First-principles data

formula & space group & method & remark & enthalpy of formation [eV/atom] \\
\hline
WNbS$_4$ & Amm2 & HSE06+D3(BJ) & doubtful & -1.13 \\
TaAu$_3$Te$_4$ & P$\bar{4}$3m & DFT (LDA) & doubtful: it includes the strain energy of another functional's geometry & -0.09 \\
RbK4AuAs2 & R-3m & DFT-PBEsol & - & -0.41 \\
Zn$_3$S$_2$Se & Cmc2$_1$ & DFT-PBEsol & - & -0.77 \\
MoTi$_2$C$_2$Si & P$\bar{6}$m2 & DFT-HSE06 & - & -0.73 \\
GaZnCoPt & F$\bar{4}$3m & DFT-r2SCAN & not the ground state & -0.38 \\
ZnSnSbBi & R3m & DFT-HSE06 & doubtful: it includes the strain energy of another functional's geometry & 0.01 \\
Zr$_2$ScN & Cmmm & PET-MAD-S 1.6 (machine-learned potential) & - & -1.02 \\
Pd$_3$AgNb$_8$ & C2/m & MACE-MPA-0 (machine-learned potential) & - & -0.16 \\
Li$_4$Cu$_3$Au & P4/mmm & SG4 & - & -0.09 \\
AlRuY & P$\bar{6}$2m & PET-OMAD-S (machine-learned potential) & - & -0.55 \\
SnZrS$_4$ & I$\bar{4}$ & DFT-r2SCAN & - & -0.93 \\